Calculated properties

Li2CePuF8 [#82]
functional: HSE06
theoretical least direct gap: 3.71 eV